We ran HSE06 on Ti on Hf's site next to interstitial H in HfO2 (Pca21) (charge -3, spin 1, about C1 symmetry, nucleus: Hf with 7 O at 2.05 to 2.22 Å, 3.46 Å from the atom with the most spin) (remark: the electron may be partly the host's own) and found that its integrated spin magnetization in the atom's Voronoi volume is 0.005 electrons and its d contribution to the site's PAW-sphere spin magnetisation is 0.005 electrons.

We ran r2SCAN on HSE06 geometries on a substitutional niobium impurity at the silicon site (NbSi) in 4H-SiC (4H polytype, charge -1, spin 1, on the quasi-cubic site of Si, about C3v symmetry, nucleus: C with 4 Si at 1.88 Å, 4.24 Å from the atom with the most spin, mean of 6 alike) and found that its integrated spin magnetization in the atom's Voronoi volume is 0.009 electrons.